monoclinic Sn2Cs2Se2S3 (C2/c) | r2SCAN+rVV10 | energy of formation: -0.92 eV per atom
tetragonal FeTl2LiCl6 (P4/mbm) | r2SCAN+U+rVV10 | energy of formation: -1.30 eV per atom
orthorhombic EuBr3 (Cmcm) | DFT-r2SCAN | energy of formation: -1.83 eV per atom [experiment: formation enthalpy = -799 kJ/mol]
orthorhombic AgTaO3 (Cmcm) | DFT-HSE06 | energy of formation: -2.09 eV per atom
monoclinic Mn3Ca4O7 (C2/m) | r2SCAN+U | energy of formation: -2.71 eV per atom
LaCrTeO6 (P-31c) | DFT-r2SCAN | energy of formation: -2.35 eV per atom
orthorhombic YEuBrF4 (Pmma) | DFT-r2SCAN | energy of formation: -3.89 eV per atom
tetragonal Zr2AsPSe2 (P-4m2) | DFT-r2SCAN | energy of formation: -1.23 eV per atom
cubic ReTa3 (Fm-3m) | DFT-r2SCAN | energy of formation: -0.25 eV per atom
BaThV2O8 (I-4m2) | DFT-r2SCAN | energy of formation: -3.17 eV per atom
orthorhombic Cd3Tl2Te4 (Ibam) | DFT-PBE | energy of formation: -0.35 eV per atom
2H-BaCoO3 (P63/mmc) | r2SCAN+U+rVV10 | energy of formation: -1.96 eV per atom